With HSE06, we obtain for the AgNi2Sn (100) surface (Ama2) (slab thickness = 8.8 Å) a density of states N(E) averaged over approximately EF ± 0.2 eV of 0.439 states/eV per atom.

Calculations on Co4HfLi6Ti5 (Amm2) with GGA-PBEsol yield a density of states N(E) averaged over approximately EF ± 0.4 eV of 0.798 states/eV per atom and a ΔE_mix vs. P-62m Hf3Co2Li3 and P-62m Ti3Co2Li3 of 7.739 meV per atom.